Calculated properties

compound  space group  system  functional  remark  result  observed
hexagonal tin(II) iodide  #186  -  r²SCAN+rVV10  -  energy above the convex hull 0.0 meV per atom; crystal binding energy relative to isolated atoms 2.65 eV atom⁻¹; ρ 5.07 g cm⁻³; spin-orbit-corrected formation energy per atom -0.503 eV atom⁻¹  SnI2 (C2/m): cohesive energy 2.27 eV per atom (heats of formation), formation enthalpy -143.9 kJ/mol (298.15 K); SnI2 (monoclinic, C2/m): density 5.21 g/cm³
orthorhombic AgZnPS<sub>4</sub>  #33  N<sub>S</sub> defect, 4a (0.11, 0.75, 0.33)  hybrid DFT (HSE06)  further charges may be stable  (0/+1) charge transition level above the VBM 0.14 eV; (0/+1) charge transition level below the CBM 3.26 eV; (-1/0) charge transition level above the VBM 0.68 eV; (-1/0) charge transition level below the CBM 2.71 eV  -
zinc-blende gallium arsenide  -  nearest-neighbor In<sub>Ga</sub>–As<sub>Ga</sub> pair  hybrid DFT (HSE06)  -  (+1/+2) charge transition level above the VBM 0.50 eV; (+1/+2) charge transition level below the CBM 0.85 eV; (0/+1) charge transition level above the VBM 0.86 eV; (0/+1) charge transition level below the CBM 0.49 eV  -
wurtz-stannite Li<sub>2</sub>CdSiS<sub>4</sub>  -  Si<sub>Li</sub> defect  hybrid DFT (HSE06)  -  (+1/+3) charge transition level above the VBM 1.69 eV; (+1/+3) charge transition level below the CBM 2.18 eV; (0/+1) charge transition level above the VBM 2.96 eV; (0/+1) charge transition level below the CBM 0.90 eV; (-1/0) charge transition level above the VBM 3.13 eV; (-1/0) charge transition level below the CBM 0.74 eV  -
monoclinic vanadium pentoxide  #9  C<sub>O</sub> defect, 4a (0.39, 0.24, 0.61)  hybrid DFT (HSE06)  -  (+3/+4) charge transition level above the VBM 1.58 eV; (+3/+4) charge transition level below the CBM 1.39 eV  -
tetragonal Sr<sub>2</sub>CoScAsO<sub>3</sub>  #129  (001) surface, O termination above Sr  DFT (r2SCAN)  -  Co magnetic moment (topmost sites, within atomic spheres) 0.65 μB  -
cubic Y<sub>4</sub>C<sub>3</sub>  #220  (100) surface, a half-occupied layer of C termination above 2 Y, from the bulk band edges  hybrid DFT (HSE06)  -  IP 3.37 eV  -
rhombohedral yttrium oxyfluoride  -  Y diffusion via vacancies, triply negative  hybrid DFT (HSE06)  not checked against measurements  1NN hop barrier (d = 3.58 Å) 3.23 eV  -